Calculated properties

hybrid DFT (HSE06) run on TaSi2C3 (P3m1), +1% uniaxial strain along [0001] finished: lowest zone-centre optic mode frequency (negative when imaginary) = 60.63 cm⁻¹
SevenNet-l3i5 (machine-learned potential) run on Cu3AsTe2Se2 (C2) finished: lowest zone-centre optic mode frequency (negative when imaginary) = 44.88 cm⁻¹
DFT (r2SCAN) run on ordered GaP0.4As0.2Sb0.4 (I-4m2), lattice fixed to that of In5P2AsSb2 finished: lowest zone-centre optic mode frequency (negative when imaginary) = 49.86 cm⁻¹
hybrid DFT (HSE06) run on HfSc3Ni2 (Fmm2) finished: lowest zone-centre optic mode frequency (negative when imaginary) = 82.83 cm⁻¹
DFT (r2SCAN) run on Ti5MoCo4 (P4/mmm), biaxially strained by -1.5% in the (110) plane finished: lowest zone-centre optic mode frequency (negative when imaginary) = 58.90 cm⁻¹
DFT (r2SCAN) run on NbAu3 (Pmmn) finished: lowest zone-centre optic mode frequency (negative when imaginary) = 55.15 cm⁻¹
DFT-LDA run on CsMg4PAs2 (P4/mmm), biaxially strained by +2% in the (100) plane finished: lowest zone-centre optic mode frequency (negative when imaginary) = 36.78 cm⁻¹
DFT (r2SCAN) run on WHfO4 (Imm2) finished: lowest zone-centre optic mode frequency (negative when imaginary) = 13.15 cm⁻¹
DFT (PBEsol) run on TiRhCuSi2 (I-4m2) finished: lowest zone-centre optic mode frequency (negative when imaginary) = 106.5 cm⁻¹, ρ_ph(300 K) in the ab plane = 47.34 μΩ-cm, phonon contribution to the c-axis resistivity at room temperature = 42.08 μΩ-cm, electron-phonon interaction constant lambda = 0.335, electronic MFP λ_e (T = 300 K) = 5.791 nm
DFT (PBEsol) run on CuGaSi2O6 (R32) finished: lowest zone-centre optic mode frequency (negative when imaginary) = -167.7 cm⁻¹
DFT (PBEsol) run on LaIrCoO6 (P312) finished: lowest zone-centre optic mode frequency (negative when imaginary) = 109.1 cm⁻¹
DFT (r2SCAN) run on TaSi2 (tantalum disilicide) (Fddd), [100], [001] shear strain component = +6.75% finished: lowest zone-centre optic mode frequency (negative when imaginary) = 144.4 cm⁻¹
GFN1-xTB (tight binding) run on rock-salt PbSe (Fm-3m), +6.75% shear strain between [110] and [001] finished: lowest zone-centre optic mode frequency (negative when imaginary) = -85.70 cm⁻¹
DFT (PBEsol) run on SnPbGe4 (Imm2), [010], [100] shear strain component = +2.25% finished: lowest zone-centre optic mode frequency (negative when imaginary) = 29.54 cm⁻¹
DFT (r2SCAN) run on ordered Cd0.6Zn0.4Se0.4Te0.6 (R3m), biaxially strained by +0.75% in the (0001) plane finished: lowest zone-centre optic mode frequency (negative when imaginary) = 24.12 cm⁻¹
DFT (r2SCAN) run on ordered In0.6Ga0.2Al0.2N (R3m) finished: lowest zone-centre optic mode frequency (negative when imaginary) = 57.09 cm⁻¹, orientation-averaged phonon thermal conductivity at room temperature = 48.82 W/m·K, lattice thermal conductivity perpendicular to the c axis at room temperature = 59.17 W/m·K, lattice thermal conductivity (κ_xx + κ_yy + κ_zz)/3 at room temperature with one isotope per element = 49.93 W/m·K
DFT (PBEsol) run on La2HfZrN2O4 (C2) finished: lowest zone-centre optic mode frequency (negative when imaginary) = 81.54 cm⁻¹, direction-averaged optical dielectric constant = 6.552, polarization-averaged long-wavelength refractive index = 2.560
DFT-LDA run on RbCsZn2As2 (P-3m1) finished: lowest zone-centre optic mode frequency (negative when imaginary) = 46.03 cm⁻¹
DFT (PBEsol) run on yuanjiangite (AuSn), ε_[1-100] = +3%, uniaxial finished: lowest zone-centre optic mode frequency (negative when imaginary) = 50.89 cm⁻¹
rev-vdW-DF2 run on ordered Ba2Zn0.5Cd0.5 (Cmmm), biaxially strained by -4.5% in the (001) plane finished: lowest zone-centre optic mode frequency (negative when imaginary) = -116.9 cm⁻¹
DFT (PBEsol) run on Mg2AsCl (P4/mmm) finished: lowest zone-centre optic mode frequency (negative when imaginary) = 43.28 cm⁻¹
PET-MAD-S 1.6 (machine-learned potential) run on CaPdH6 (R-3m) finished: lowest zone-centre optic mode frequency (negative when imaginary) = 125.0 cm⁻¹
r²SCAN+D3(BJ) run on TaBTe (R-3m) finished: lowest zone-centre optic mode frequency (negative when imaginary) = 77.43 cm⁻¹
optPBE-vdW run on MgHfPtZn (F-43m), pressurized to 10 GPa finished: lowest zone-centre optic mode frequency (negative when imaginary) = 113.9 cm⁻¹